Relaxed structures from a DFT study of these cases:
- an N vacancy with added 2 H near the interface of Al2O3 on GaN(0001)
- an N vacancy near the interface of Al2O3 on GaN(0001)

They can include metastable forms and reference structures, such as a clean host or a free molecule. Learned potentials proposed many of the starting structures, and made any amorphous part.

A periodic cell (Al52Ga75H6N74O79, charge +5), relaxed in r2SCAN:
286
Lattice="11.4785 0 0 -0.4415 11.47 0 -0.3313 -0.3754 23.6772" pbc="T T T"
N 3.48 0.917 0.003
N 7.903 5.52 0.036
N 8.781 2.483 0.125
N 2.566 4.034 0.103
N 0.847 10.114 0.06
N 6.58 0.202 0.241
N 0.375 1.719 0.208
N 10.992 4.807 0.187
N 4.788 6.287 0.177
N 7.009 8.577 0.154
N 3.952 9.383 0.215
N 1.718 7.089 0.263
N 10.095 7.848 0.274
N 9.206 10.906 0.302
Ga 5.209 1.518 0.695
Ga 2.195 2.22 0.715
Ga 7.398 3.768 0.69
Ga 10.506 3.024 0.804
Ga 4.355 4.496 0.766
Ga 1.269 5.279 0.829
Ga 9.603 6.041 0.821
Ga 6.592 6.782 0.779
Ga 3.515 7.598 0.83
Ga 0.377 8.388 0.845
Ga 5.718 9.86 0.833
Ga 2.594 10.657 0.761
Ga 11.01 11.369 0.812
Ga 8.339 0.752 0.852
Ga 8.728 9.102 0.884
N 5.195 1.503 2.677
N 2.115 2.261 2.685
N 10.503 3.027 2.749
N 7.401 3.788 2.686
N 4.313 4.545 2.724
N 6.534 6.84 2.74
N 2.549 10.681 2.725
N 11.401 -0.035 2.757
N 8.294 0.745 2.781
N 1.233 5.324 2.765
N 9.609 6.075 2.766
N 3.442 7.615 2.769
N 0.356 8.388 2.783
N 8.729 9.141 2.811
N 5.659 9.91 2.769
Ga 3.438 1.001 3.333
Ga 5.643 3.276 3.333
Ga 6.512 0.242 3.356
Ga 0.357 1.757 3.36
Ga 8.72 2.538 3.365
Ga 2.553 4.036 3.353
Ga 10.938 4.813 3.377
Ga 7.839 5.557 3.366
Ga 4.766 6.328 3.354
Ga 1.675 7.106 3.388
Ga 10.056 7.86 3.386
Ga 6.959 8.623 3.396
Ga 3.879 9.415 3.356
Ga 0.798 10.175 3.394
Ga 9.178 10.939 3.386
N 6.484 0.262 5.315
N 3.395 1.03 5.304
N 0.316 1.784 5.337
N 8.697 2.549 5.332
N 5.608 3.31 5.303
N 2.509 4.076 5.323
N 10.906 4.841 5.343
N 7.817 5.598 5.332
N 4.728 6.367 5.325
N 10.025 7.887 5.349
N 3.842 9.44 5.321
N 1.63 7.13 5.357
N 6.932 8.665 5.351
N 0.749 10.198 5.358
N 9.143 10.958 5.353
Ga 8.242 0.764 5.939
Ga 5.16 1.532 5.924
Ga 2.08 2.301 5.944
Ga 10.457 3.061 5.936
Ga 7.364 3.819 5.937
Ga 4.279 4.58 5.916
Ga 1.185 5.342 5.944
Ga 6.494 6.879 5.936
Ga 3.406 7.656 5.906
Ga 0.297 8.413 5.937
Ga 8.702 9.168 5.948
Ga 5.607 9.955 5.935
Ga 2.523 10.723 5.925
Ga 11.339 0.008 5.954
Ga 9.574 6.109 5.958
N 8.206 0.77 7.92
N 5.12 1.555 7.886
N 2.045 2.353 7.939
N 10.427 3.093 7.913
N 7.335 3.839 7.905
N 4.236 4.613 7.889
N 9.544 6.133 7.942
N 6.462 6.918 7.907
N 3.356 7.688 7.897
N 0.267 8.438 7.939
N 8.687 9.175 7.926
N 5.572 9.986 7.904
N 2.487 10.752 7.894
N 11.305 0.032 7.961
N 1.138 5.388 7.969
Ga 4.686 6.401 8.44
Ga 1.598 7.182 8.396
Ga 3.369 1.062 8.514
Ga 0.274 1.844 8.488
Ga 8.658 2.556 8.502
Ga 5.56 3.33 8.486
Ga 2.488 4.141 8.542
Ga 7.764 5.625 8.511
Ga 6.897 8.72 8.499
Ga 3.809 9.48 8.485
Ga 0.741 10.221 8.476
Ga 9.067 10.96 8.511
Ga 6.426 0.302 8.55
Ga 10.839 4.861 8.561
Ga 9.99 7.903 8.567
N 5.514 3.358 10.44
N 4.617 6.443 10.388
N 3.745 9.487 10.449
N 6.355 0.35 10.536
N 3.306 1.09 10.489
N 0.243 1.853 10.515
N 8.642 2.558 10.452
N 7.695 5.644 10.497
N 6.87 8.773 10.462
N 0.714 10.25 10.473
N 9.062 10.946 10.544
N 2.442 4.24 10.584
N 10.807 4.87 10.585
O 1.555 7.266 10.616
N 10.002 7.88 10.569
Ga 11.268 0.051 10.776
Ga 7.292 3.821 11.009
Ga 6.366 6.971 10.962
Ga 3.414 7.731 11.03
Ga 2.024 2.392 11.051
Ga 10.347 3.062 11.125
Ga 4.282 4.681 11.054
Ga 8.625 9.152 11.144
Ga 5.521 10.027 11.108
Ga 2.47 10.777 11.084
Ga 8.148 0.795 11.161
Ga 5.025 1.637 11.165
Ga 1.054 5.438 11.158
Ga 9.424 6.106 11.184
Ga 0.155 8.601 11.244
H 8.169 0.725 12.696
O 7.239 3.382 12.828
O 6.252 7.325 12.769
O 1.824 2.548 12.89
O 4.747 4.824 12.864
H 10.983 5.943 12.881
O 0.465 6.157 12.908
O 5.117 9.985 12.912
O 4.561 2.056 13.019
O 3.567 7.468 12.952
O 8.779 8.618 12.99
O 0.034 9.328 13.045
O 2.423 10.754 12.964
O 10.262 2.848 13.068
O 9.103 5.964 13.08
H 2.835 7.874 13.444
Al 7.793 7.226 13.568
Al 5.6 3.375 13.675
Al 0.341 2.34 13.835
Al 8.588 2.802 13.862
Al 5.174 8.392 13.885
O 0.046 0.536 13.963
Al 0.946 10.694 13.964
Al 3.96 10.881 14.036
Al 10.164 8.856 14.085
Al 3.04 2.337 14.237
Al 3.942 5.719 14.176
O 8.627 1.22 14.734
Al 0.515 6.245 14.79
O 2.328 6.129 14.86
O 6.712 8.698 14.863
O 3.178 0.698 15.009
O 4 3.864 14.96
O 10.992 4.799 15.039
Al 9.251 5.459 14.966
O 3.987 9.321 14.982
O 6.407 2.791 15.133
O 7.681 6.329 15.092
O 5.013 6.766 15.08
O 10.508 7.415 15.057
O 9.374 10.085 15.123
O 5.528 0.275 15.156
Al 10.132 0.344 15.153
O 1.414 2.569 15.255
O 8.622 3.842 15.273
O 0.929 10.055 15.535
Al 7.016 1.035 15.556
Al 7.838 9.58 15.894
Al 6.504 7.293 16.054
Al 4.281 0.683 16.42
O 10.709 1.227 16.564
Al 7.401 3.456 16.628
O 7.224 11.019 16.567
Al 4.461 3.928 16.712
O 0.693 6.237 16.733
Al 2.424 6.399 16.659
Al 4.045 9.088 16.719
Al 0.897 1.902 16.783
Al -0.366 4.859 16.86
O 9.542 5.777 16.912
O 2.535 8.133 16.944
O 8.117 8.161 16.88
Al 1.079 9.271 17.031
Al 9.771 7.552 17.104
O 6.884 1.797 17.201
O 4.086 2.264 17.248
O 5.385 8.025 17.323
O 6.069 4.479 17.361
O 3.316 5.116 17.442
O 0.114 3.325 17.523
O -0.59 8.873 17.478
O 4.027 10.729 17.478
Al 9.934 2.263 17.948
O 8.805 3.617 17.856
Al 7.397 0.411 18.089
O 1.813 1.231 18.083
O 8.892 1.004 18.635
O 1.709 9.852 18.598
Al 9.092 5.267 18.699
Al 3.47 2.276 18.98
O 9.788 7.163 18.956
O 10.898 4.967 19.147
Al 5.175 7.672 19.067
Al 10.377 9.264 19.179
O 6.037 10.894 19.231
Al 1.693 -0.058 19.329
O 2.236 3.597 19.325
Al 5.959 4.648 19.268
O -0.468 10.954 19.349
Al 3.042 5.256 19.403
O 4.736 6.007 19.384
O 1.777 6.593 19.365
O 3.861 8.807 19.409
O 8.799 10.053 19.409
Al 4.222 10.647 19.425
O 10.854 2.073 19.512
Al 0.439 3.465 19.482
O 4.884 3.271 19.64
O 3.554 0.602 19.675
O 7.617 5.166 19.686
Al 2.059 8.396 19.686
Al 10.067 0.437 19.787
Al -0.103 6.629 19.788
O 6.591 8.134 19.913
Al 7.196 9.731 19.896
O 0.214 8.421 20.088
O 1.699 -0.279 21.195
O 6.808 2.104 21.317
O 0.607 3.715 21.316
O 3.129 5.127 21.287
O 9.405 0.63 21.441
O 4.09 10.601 21.361
O 5.871 4.781 21.491
O 10.784 6.244 21.477
O 2.128 8.627 21.488
O 3.489 2.309 21.577
Al 5.314 2.942 21.607
O 9.052 3.854 21.567
Al 3.284 0.468 21.733
Al 7.674 5.135 21.682
O 8.076 6.925 21.706
O 4.906 7.64 21.729
O 10.117 9.259 21.73
O 7.301 9.779 21.657
Al 0.57 9.589 21.813
Al 8.408 2.136 21.923
Al 2.314 3.656 21.913
Al 6.698 8.085 21.899
Al 10.66 4.51 22.026
Al 4.546 5.905 22.005
Al 9.693 7.514 22.122
Al 3.746 8.996 22.053
Al 8.836 10.466 22.17
H 6.278 -0.205 22.896
H 0.011 1.318 22.864
H 1.394 6.74 22.919
N 5.313 2.897 23.656

A periodic cell (Al52Ga75H6N74O79, charge +5), relaxed in r2SCAN:
286
Lattice="11.4785 0 0 -0.4415 11.47 0 -0.3313 -0.3754 23.6772" pbc="T T T"
N 8.737 2.476 0.125
N 2.534 4.042 0.103
N 10.947 4.82 0.136
N 7.851 5.522 0.062
N 6.949 8.579 0.148
N 0.797 10.137 0.117
N 6.529 0.194 0.239
N 0.33 1.726 0.212
N 4.732 6.295 0.204
N 3.874 9.372 0.2
N 1.662 7.097 0.279
N 10.037 7.871 0.308
N 9.157 10.926 0.294
Ga 5.16 1.514 0.692
Ga 2.149 2.232 0.716
Ga 7.35 3.76 0.697
Ga 10.466 3.046 0.784
Ga 4.314 4.495 0.778
Ga 1.214 5.276 0.816
Ga 9.569 6.04 0.813
Ga 6.541 6.782 0.791
Ga 5.646 9.851 0.818
Ga 2.553 10.665 0.784
Ga 10.954 11.389 0.84
Ga 8.286 0.753 0.86
Ga 3.455 7.594 0.853
Ga 0.327 8.391 0.873
Ga 8.667 9.12 0.889
N 5.161 1.488 2.678
N 2.083 2.249 2.689
N 10.473 3.019 2.739
N 7.368 3.772 2.691
N 4.285 4.531 2.736
N 6.503 6.828 2.75
N 2.519 10.67 2.741
N 11.363 -0.044 2.776
N 8.26 0.731 2.79
N 1.199 5.31 2.763
N 9.58 6.061 2.765
N 3.407 7.603 2.79
N 0.322 8.376 2.807
N 8.69 9.136 2.817
N 5.619 9.893 2.762
Ga 3.405 0.99 3.342
Ga 5.614 3.259 3.341
Ga 6.477 0.224 3.357
Ga 0.324 1.751 3.367
Ga 8.695 2.527 3.365
Ga 2.522 4.024 3.356
Ga 10.908 4.8 3.382
Ga 7.812 5.542 3.367
Ga 4.737 6.312 3.364
Ga 1.641 7.088 3.405
Ga 10.016 7.846 3.39
Ga 6.923 8.611 3.403
Ga 3.846 9.402 3.373
Ga 0.766 10.165 3.406
Ga 9.144 10.925 3.403
N 6.469 0.232 5.318
N 3.375 1.001 5.311
N 0.3 1.755 5.346
N 8.687 2.525 5.332
N 5.593 3.281 5.314
N 2.496 4.047 5.329
N 10.89 4.812 5.349
N 7.802 5.568 5.335
N 4.716 6.337 5.335
N 3.826 9.416 5.339
N 1.619 7.102 5.377
N 10.001 7.856 5.356
N 6.913 8.632 5.362
N 0.732 10.17 5.366
N 9.132 10.924 5.37
Ga 8.233 0.738 5.931
Ga 5.141 1.501 5.926
Ga 7.354 3.79 5.946
Ga 4.264 4.551 5.926
Ga 6.483 6.842 5.949
Ga 3.403 7.627 5.92
Ga 0.275 8.385 5.941
Ga 5.596 9.925 5.944
Ga 2.501 10.696 5.939
Ga 11.331 -0.023 5.974
Ga 2.064 2.273 5.953
Ga 10.447 3.031 5.95
Ga 1.169 5.306 5.955
Ga 9.557 6.075 5.969
Ga 8.682 9.133 5.966
N 8.222 0.734 7.901
N 5.109 1.508 7.886
N 2.046 2.309 7.944
N 10.439 3.044 7.929
N 7.34 3.796 7.917
N 4.238 4.573 7.907
N 6.466 6.859 7.926
N 3.386 7.652 7.915
N 0.257 8.389 7.932
N 5.583 9.944 7.919
N 2.471 10.713 7.913
N 11.319 -0.022 7.991
N 1.141 5.337 7.971
N 9.538 6.08 7.955
N 8.674 9.123 7.952
Ga 1.61 7.14 8.372
Ga 6.449 0.275 8.519
Ga 3.359 1.022 8.539
Ga 0.287 1.794 8.517
Ga 8.667 2.511 8.51
Ga 5.564 3.28 8.483
Ga 4.702 6.349 8.475
Ga 6.885 8.65 8.52
Ga 3.81 9.463 8.48
Ga 0.74 10.148 8.52
Ga 9.07 10.918 8.511
Ga 2.491 4.089 8.555
Ga 10.842 4.815 8.578
Ga 7.768 5.573 8.554
Ga 9.989 7.845 8.579
N 5.531 3.282 10.429
O 1.655 7.228 10.392
N 6.418 0.327 10.481
N 3.302 1.046 10.52
N 0.281 1.77 10.549
N 8.667 2.499 10.453
N 4.659 6.378 10.47
N 6.842 8.675 10.507
N 3.765 9.502 10.461
N 9.079 10.889 10.528
N 2.468 4.177 10.598
N 10.83 4.812 10.604
N 7.712 5.577 10.554
N 9.998 7.802 10.584
N 0.719 10.105 10.556
Ga 11.296 -0.045 10.784
Ga 3.451 7.727 10.931
Ga 7.303 3.739 11.035
Ga 5.553 10.032 11.033
Ga 5.064 1.555 11.136
Ga 2.034 2.349 11.138
Ga 10.374 2.99 11.129
Ga 4.31 4.58 11.074
Ga 1.093 5.426 11.104
Ga 6.41 6.89 11.084
Ga 8.622 9.1 11.101
Ga 2.445 10.744 11.146
Ga 8.188 0.746 11.186
Ga 9.46 6.043 11.26
Ga 0.21 8.353 11.262
O 0.771 6.517 12.607
H 8.245 0.598 12.72
O 7.247 3.184 12.815
O 4.98 4.671 12.866
O 3.8 7.771 12.924
O 8.558 8.706 12.935
O 5.304 10.235 12.869
O 4.693 1.755 13.03
O 1.867 2.633 13.007
O 10.259 2.757 13.031
O 6.161 7.16 13.036
O 2.456 10.837 13.034
O 8.969 5.97 13.099
O -0.11 9.078 13.093
H 3.022 8.091 13.403
Al 4.564 6.135 13.748
Al 5.656 3.171 13.769
H 0.619 9.103 13.755
Al 8.614 2.797 13.887
Al 7.837 7.226 13.873
Al 5.338 8.772 13.861
Al 4.108 11.236 13.927
Al 0.332 2.676 13.972
Al 9.886 8.97 14.05
O 0.213 0.733 14.222
Al 1.205 5.88 14.152
O 2.91 5.773 14.328
Al 1.779 -0.221 14.403
Al 3.015 2.405 14.409
O -0.026 4.624 14.541
Al 9.686 5.563 14.721
O 8.69 1.278 14.855
O 6.817 8.602 14.934
O 4.288 3.454 15.025
O 9.584 7.512 14.969
O 4.194 9.579 14.969
O 5.59 0.534 15.127
O 3.151 0.723 15.103
O 8.975 4.013 15.072
Al 10.217 0.472 15.24
O 6.789 2.938 15.211
O 9.355 10.214 15.191
O 1.492 2.724 15.418
O 7.412 6.016 15.442
O 4.832 6.789 15.392
O 0.948 9.876 15.353
Al 7.092 1.163 15.71
O 1.16 6.362 15.905
Al 7.875 9.593 16.036
Al 3.017 6.476 16.1
Al 7.535 4.28 16.215
Al 6.416 7.297 16.266
Al 0.189 4.981 16.409
O 10.135 5.774 16.511
Al 4.628 0.876 16.648
O 10.71 1.481 16.628
O 7.21 11.04 16.631
Al 4.084 9.241 16.694
Al 4.431 3.911 16.75
O 2.675 8.149 16.753
Al 1.101 9.066 16.873
Al 0.901 2.137 16.962
Al 9.646 7.413 16.991
O 8.006 8.141 17.03
O 6.248 1.494 17.316
O 6.027 4.544 17.344
O 3.263 5.163 17.288
O 10.853 8.714 17.313
O 3.849 2.344 17.351
O 5.355 8.181 17.432
O 4.02 10.792 17.54
O 0.248 3.682 17.553
O 8.694 3.869 17.668
Al 9.725 2.438 17.864
Al 7.206 0.364 18.169
O 1.674 1.392 18.299
O 1.556 9.807 18.468
O 8.686 1.156 18.553
O 9.656 6.867 18.764
Al 9.054 5.152 18.91
Al 10.407 9.413 18.941
Al 3.386 2.312 19.104
Al 5.047 7.701 19.139
Al 5.891 4.641 19.219
O 8.764 10.055 19.222
O -0.549 11.078 19.203
Al 1.647 -0.068 19.295
Al 2.924 5.342 19.324
O 4.641 6.006 19.331
O 1.595 6.597 19.296
O 5.995 10.78 19.329
O 10.684 2.194 19.36
O 2.198 3.692 19.373
Al 0.396 3.486 19.515
O 3.703 8.808 19.47
Al 4.174 10.627 19.486
O 10.706 4.843 19.59
Al 9.954 0.544 19.656
O 3.486 0.561 19.685
O 4.868 3.263 19.677
Al 1.871 8.395 19.654
O 7.52 5.09 19.769
Al -0.263 6.607 19.788
O 6.522 8.066 19.944
O 0.004 8.402 19.919
Al 7.225 9.622 19.852
O 1.598 -0.28 21.166
O 6.749 2.081 21.336
O 3.026 5.197 21.284
O 9.354 0.647 21.351
O 0.565 3.59 21.369
O 3.993 10.582 21.396
O 3.419 2.311 21.524
O 10.774 6.339 21.545
O 1.946 8.631 21.461
Al 5.274 2.957 21.601
O 8.972 3.856 21.599
O 5.78 4.797 21.559
O 7.358 9.72 21.608
Al 3.203 0.467 21.729
Al 7.588 5.129 21.734
O 8.046 6.919 21.721
O 4.814 7.641 21.717
O 10.115 9.304 21.768
Al 8.353 2.142 21.926
Al 2.269 3.682 21.905
Al 10.617 4.532 21.931
Al 6.644 8.07 21.901
Al 0.481 9.655 21.903
Al 4.454 5.909 22.033
Al 3.609 8.964 22.028
Al 9.647 7.558 22.163
Al 8.824 10.506 22.159
H 6.227 -0.202 22.894
H -0.021 1.333 22.867
H 1.325 6.754 22.935
N 3.091 0.546 23.673
N 5.261 2.891 23.658

A periodic cell (Al52Ga75H6N74O79, charge +5), relaxed in r2SCAN:
286
Lattice="11.4785 0 0 -0.4415 11.47 0 -0.3313 -0.3754 23.6772" pbc="T T T"
N 7.858 5.508 0.034
N 8.745 2.467 0.111
N 2.535 4.024 0.068
N 10.952 4.801 0.145
N 0.801 10.102 0.06
N 6.544 0.184 0.225
N 0.339 1.708 0.199
N 4.748 6.275 0.184
N 6.963 8.568 0.151
N 3.899 9.364 0.2
N 1.678 7.079 0.268
N 10.04 7.854 0.305
N 9.163 10.918 0.286
Ga 5.168 1.496 0.656
Ga 2.159 2.219 0.691
Ga 7.359 3.754 0.665
Ga 4.316 4.479 0.745
Ga 2.55 10.64 0.745
Ga 8.299 0.747 0.848
Ga 10.473 3.026 0.771
Ga 1.228 5.26 0.796
Ga 9.567 6.026 0.8
Ga 6.559 6.766 0.769
Ga 3.476 7.581 0.826
Ga 0.337 8.374 0.844
Ga 5.668 9.844 0.812
Ga 10.971 11.36 0.8
Ga 8.681 9.112 0.881
N 5.188 1.478 2.651
N 2.106 2.244 2.682
N 10.493 3.011 2.729
N 7.393 3.77 2.671
N 4.306 4.523 2.722
N 6.532 6.823 2.734
N 2.537 10.656 2.714
N 8.285 0.729 2.781
N 1.225 5.301 2.755
N 9.599 6.056 2.754
N 3.435 7.596 2.767
N 0.345 8.37 2.785
N 8.717 9.132 2.812
N 5.648 9.89 2.755
N 10.948 11.414 2.75
Ga 6.505 0.218 3.344
Ga 3.438 0.972 3.302
Ga 0.339 1.737 3.335
Ga 5.645 3.247 3.305
Ga 2.547 4.02 3.336
Ga 4.769 6.314 3.332
Ga 3.875 9.396 3.347
Ga 8.715 2.524 3.35
Ga 10.925 4.795 3.354
Ga 7.835 5.537 3.357
Ga 1.67 7.09 3.37
Ga 10.043 7.84 3.375
Ga 6.951 8.606 3.39
Ga 0.789 10.155 3.388
Ga 9.171 10.922 3.387
N 6.508 0.234 5.308
N 3.429 0.985 5.277
N 0.32 1.752 5.327
N 8.722 2.529 5.323
N 5.645 3.274 5.285
N 10.916 4.82 5.33
N 7.84 5.572 5.331
N 4.766 6.353 5.307
N 1.659 7.113 5.346
N 10.042 7.857 5.344
N 6.956 8.639 5.348
N 3.872 9.411 5.314
N 2.535 4.051 5.361
N 0.771 10.169 5.359
N 9.168 10.931 5.362
Ga 8.269 0.745 5.927
Ga 5.188 1.501 5.912
Ga 2.098 2.225 5.864
Ga 10.475 3.045 5.933
Ga 7.397 3.797 5.942
Ga 4.355 4.569 5.854
Ga 1.178 5.346 5.894
Ga 6.531 6.857 5.946
Ga 3.443 7.63 5.904
Ga 0.314 8.38 5.939
Ga 5.638 9.927 5.938
Ga 2.552 10.68 5.917
Ga 11.365 -0.029 5.961
Ga 9.591 6.087 5.974
Ga 8.726 9.135 5.952
N 8.264 0.757 7.902
N 5.162 1.526 7.875
N 2.098 2.272 7.887
N 10.477 3.085 7.915
N 7.385 3.814 7.914
N 4.325 4.596 7.87
N 6.529 6.884 7.918
N 3.435 7.651 7.882
N 0.317 8.37 7.927
N 8.739 9.136 7.93
N 5.639 9.956 7.911
N 2.543 10.702 7.885
N -0.106 -0.009 8.004
N 1.187 5.352 7.983
N 9.597 6.1 7.965
Ga 2.551 4.076 8.075
Ga 1.687 7.153 8.43
Ga 6.491 0.284 8.534
Ga 3.428 1.001 8.517
Ga 0.32 1.836 8.463
Ga 8.711 2.534 8.518
Ga 5.62 3.289 8.496
Ga 4.762 6.387 8.477
Ga 6.958 8.681 8.532
Ga 3.876 9.442 8.492
Ga 0.815 10.131 8.482
Ga 9.098 10.925 8.496
Ga 10.886 4.841 8.617
Ga 7.822 5.594 8.563
Ga 10.041 7.869 8.61
N 5.558 3.321 10.44
N 4.741 6.412 10.423
O 1.739 7.219 10.432
N 6.457 0.361 10.503
N 3.357 1.04 10.48
N 0.324 1.847 10.472
N 8.722 2.545 10.466
N 7.774 5.598 10.549
N 6.952 8.746 10.502
N 3.842 9.477 10.45
N 0.786 10.119 10.485
N 9.146 10.94 10.511
Ga -0.1 0.007 10.577
N 10.052 7.85 10.607
N 10.88 4.872 10.669
Ga 2.072 2.289 11.12
Ga 7.349 3.775 11.059
Ga 4.432 4.676 11.124
Ga 6.492 6.945 11.08
Ga 3.56 7.732 11.111
Ga 5.612 10.05 11.066
Ga 2.518 10.707 11.117
Ga 8.244 0.78 11.182
Ga 5.091 1.586 11.169
Ga 10.428 3.034 11.158
Ga 8.714 9.169 11.19
N 2.492 4.275 11.326
Ga 1.056 5.603 11.261
Ga 9.48 6.106 11.322
Ga 0.258 8.414 11.337
H 2.539 4.145 12.344
H 10.703 10.251 12.573
H 8.311 0.636 12.713
O 0.636 6.892 12.674
O 7.245 3.217 12.835
O 4.957 4.776 12.948
O 6.449 7.36 12.899
O 3.919 7.604 12.933
O 5.288 10.178 12.893
O 4.605 1.917 12.989
O 1.839 2.188 12.959
O -0.135 9.65 12.981
O 2.484 10.642 12.986
O 10.323 2.723 13.073
O 8.895 8.937 13.063
O 8.968 6.103 13.153
Al 5.593 3.241 13.787
Al 4.208 6.089 13.831
Al 8.011 7.542 13.754
Al 5.307 8.606 13.758
Al 0.352 2.228 13.909
Al 8.621 2.787 13.903
Al 4.019 10.968 14.03
Al 1.182 10.839 14.248
O 0.078 0.474 14.261
Al 0.919 6.314 14.325
Al 3.027 2.144 14.354
Al 10.301 9.075 14.423
O 2.586 5.83 14.484
O -0.252 5.077 14.724
O 8.601 1.247 14.856
Al 9.434 5.628 14.882
O 6.829 8.527 14.929
O 2.971 0.431 15.049
O 4.137 3.404 15.002
O 4.269 9.45 15.002
O 5.417 0.558 15.099
O 8.943 3.961 15.123
O 9.676 7.547 15.11
O 6.687 2.921 15.21
Al 10.096 0.438 15.347
O 1.419 2.594 15.3
O 0.6 9.474 15.266
O 4.795 6.619 15.408
O 9.33 10.197 15.425
O 7.51 5.928 15.6
Al 6.969 1.137 15.66
Al 7.795 9.555 16.064
Al 2.947 6.484 16.195
O 0.966 6.682 16.181
Al 6.409 7.199 16.223
Al 7.464 4.194 16.267
Al 0.027 5.159 16.521
O 10.655 1.533 16.615
O 7.048 10.999 16.575
Al 4.58 0.841 16.697
Al 4.332 3.884 16.72
Al 4.135 9.204 16.726
O 2.734 8.156 16.78
Al 0.869 2.173 16.915
O 9.892 5.768 16.882
Al 1.024 8.771 16.87
O 7.927 8.148 17.101
Al 9.556 7.491 17.152
O 6.194 1.48 17.301
O 3.773 2.308 17.337
O 5.929 4.477 17.337
O 3.174 5.137 17.323
O 5.362 8.091 17.413
O 10.796 8.713 17.444
O 0.318 3.753 17.501
O 4.035 10.755 17.554
O 8.584 3.774 17.697
Al 9.63 2.391 17.864
Al 7.152 0.332 18.133
O 1.606 1.384 18.271
O 1.538 9.731 18.416
O 8.658 1.066 18.516
Al 9.08 5.238 18.747
O 9.626 7.053 18.979
Al 3.347 2.292 19.112
Al 5.068 7.665 19.126
Al 10.364 9.362 19.067
Al 1.624 -0.118 19.223
Al 5.886 4.611 19.194
O -0.57 11.046 19.22
O 10.629 2.207 19.327
Al 2.901 5.332 19.321
O 4.626 5.981 19.332
O 1.586 6.618 19.299
O 8.741 10.07 19.293
O 5.975 10.776 19.332
O 2.176 3.674 19.408
Al 0.354 3.504 19.46
O 10.71 4.907 19.49
O 3.736 8.793 19.46
Al 4.168 10.608 19.488
O 3.457 0.529 19.641
Al 9.934 0.515 19.644
O 4.855 3.228 19.67
O 7.536 5.122 19.686
Al 1.92 8.4 19.66
Al -0.258 6.638 19.847
Al 7.195 9.628 19.875
O 6.521 8.063 19.952
O 0.07 8.458 20.068
O 1.164 11.122 21.122
O 9.35 0.645 21.347
O 6.753 2.065 21.321
O 0.525 3.596 21.335
O 3.02 5.186 21.279
O 3.997 10.58 21.386
O 3.394 2.277 21.494
O 5.793 4.776 21.514
O 2.016 8.582 21.475
Al 5.269 2.932 21.564
O 8.97 3.849 21.58
O 10.774 6.313 21.578
O 7.307 9.733 21.631
Al 3.174 0.433 21.7
Al 7.599 5.124 21.657
O 8.03 6.906 21.72
O 4.832 7.622 21.726
Al 2.245 3.663 21.849
O 10.056 9.277 21.763
Al 0.476 9.564 21.81
Al 8.356 2.135 21.907
Al 10.602 4.516 21.948
Al 6.643 8.06 21.902
Al 4.466 5.888 22.005
Al 3.646 8.956 22.03
Al 8.798 10.5 22.146
Al 9.624 7.537 22.159
H 6.251 -0.222 22.881
H -0.014 1.319 22.855
H 1.347 6.735 22.924
N 5.263 2.876 23.634
N 3.091 0.527 23.654
